First-principles data

formula	symmetry	system	functional	calculated band gap [eV]	expt.
A15 Nb3Ga	-	-	DFT-HSE06	0.00	band gap 0 eV (A15, a metal, no gap)
Ag2SiTe3	Imm2	(010) slab, 12.9 Å thick film	DFT-PBEsol	0.00	-
Ti4SbN2S	P-6m2	(11-20) slab, 7.9 Å thick film	HSEsol	0.00	-
TlNbOF4	C2	(100) surface, 4.6 Å film	DFT-HSE06	5.66	-